Computed values

amorphous In-Ga-Zn oxide (In:Ga:Zn = 2:1:3), In atom (with a share of the trapped electrons; neighbours O at 2.25, 2.27, 2.31, 2.36 and 2.41 Å; nearest metal Zn at 3.03 Å; 1.91 Å from the defect) at an O vacancy (charge 0; the missing O was bonded to 3 In; nearest metals In at 1.9 Å, In at 2.0 Å, In at 2.6 Å, Ga at 2.7 Å and Ga at 3.2 Å) by LAK on r2SCAN geometries (remark: such values missed their lab check, which had only other elements; a learned potential made the glass) → ¹¹⁵In C_Q 157 MHz, EFG tensor asymmetry 0.64
BN [F$\bar{4}$3m], $\mathrm{C_{B}}$–$\mathrm{O_{N}}$, charge +1, spin 1/2, about C3v symmetry, nucleus: N with 1 C at 1.44 Å and 3 B at 1.58 to 1.60 Å, 1.44 Å from the atom with the most spin, mean of 3 alike by PBEsol on HSE06 geometries → isotropic part of the nitrogen-14 hyperfine tensor -4.41 MHz, nitrogen-14 anisotropic hyperfine parameter (A∥ − a)/2 1.97 MHz, ¹⁴N nuclear quadrupole coupling constant 2.30 MHz, atomic spin population (Voronoi partitioning) 0.026 electrons